Computed values

At the DFT (r2SCAN) level, CeIr₃Si₂ in Imma shows a states at the Fermi level per eV per atom of its element (Ce 5d) of 0.21, a states at the Fermi level per eV per atom of its element (Ce 4f) of 2.14, a states at the Fermi level per eV per atom of its element (Ir 5d) of 0.15 and a states at the Fermi level per eV per atom of its element (Si 3p) of 0.075. At the DFT (r2SCAN) level, Ni₂AuZn₄ in I4/mmm shows a states at the Fermi level per eV per atom of its element (Ni 3d) of 0.49, a states at the Fermi level per eV per atom of its element (Au 5d) of 0.069 and a states at the Fermi level per eV per atom of its element (Zn 3d) of 0.009. According to DFT (r2SCAN), UCoGe in Pnma has a states at the Fermi level per eV per atom of its element (U 6d) of 0.10, a states at the Fermi level per eV per atom of its element (U 5f) of 0.95, a states at the Fermi level per eV per atom of its element (Co 3d) of 0.21, a states at the Fermi level per eV per atom of its element (Ge 4s) of 0.006 and a states at the Fermi level per eV per atom of its element (Ge 4p) of 0.14. At the DFT (r2SCAN) level, Sr₂ScRh₄Sn₃ in P-4m2 shows a states at the Fermi level per eV per atom of its element (Sr 4d) of 0.41, a states at the Fermi level per eV per atom of its element (Sc 3d) of 0.56, a states at the Fermi level per eV per atom of its element (Rh 4d) of 0.35, a states at the Fermi level per eV per atom of its element (Sn 5s) of 0.035 and a states at the Fermi level per eV per atom of its element (Sn 5p) of 0.37.